Calculated properties

formula & method & result \\
\hline
tetragonal Si$_{3}$Ge (112) [diamond structure (110)]/tetragonal MgGeP$_{2}$ (110) stack & r2SCAN+rVV10 & ideal work of separation 2.44 J/m^2; minimum film–substrate interatomic distance 2.24 Å; dipole-induced energy shift at the interface 0.50 eV \\
orthorhombic Pt$_{2}$Ge$_{3}$ (001)/cubic SrTl (110) stack & r2SCAN+rVV10 & work of separation W$_{sep}$ 1.74 J/m^2; shortest distance across the interface 2.80 Å; Φ(Pt$_{2}$Ge$_{3}$) − Φ(SrTl) 1.51 eV \\
P-31m CaSb2O6(10-11) on P-3m1 SnSe2(0001) & r2SCAN+rVV10 & work of separation W$_{sep}$ 0.34 J/m^2; shortest distance across the interface 2.88 Å; dipole-induced potential shift at the interface 0.60 eV \\
tetragonal ZnIn$_{2}$Se$_{4}$ (100)/cubic SiGe (110) stack & r2SCAN+rVV10 & work of separation W$_{sep}$ 1.12 J/m^2; shortest distance across the interface 2.29 Å; dipole-induced potential shift at the interface 0.46 eV \\